First-principles data

| Formula | Symmetry | Functional | Result |
|---|---|---|---|
| CaNi4Cu | P-6m2 | r2SCAN with spin–orbit coupling | Cu orbital moment for magnetization along the c axis 0.001 μB; orbital moment μ<sub>L</sub> of Cu for spins parallel to the a axis 0.002 μB |
| AuBaTe<sub>3</sub>Y | No. 11 | r2SCAN+rVV10 | gold electric field gradient (V<sub>zz</sub>) 3.43 ×10²¹ V/m²; asymmetry parameter of the electric field gradient at Au 0.74; abs(C<sub>Q</sub>) for Au 45.4 MHz; frequency of the uppermost Au NQR line 24.7 MHz |